Ge(110) surface with each topmost Ge atom bonded to one H atom, etch step (*Ge)(*GeH)2GeBr + HF(g) → (*Ge)(*GeH)GeBrF + *GeH2 (HF breaking the Ge-Ge chain bond), 1.36 nm² cell; HSE06-D3(BJ)//r2SCAN+rVV10 (remark: not checked against measurements); reactant adsorption energy (negative if bound): -0.26 eV; product energy minus the sum of the isolated reactant energies: 1.19 eV; reaction energy at the most favourable site found (product relative to separated reactants): 1.10 eV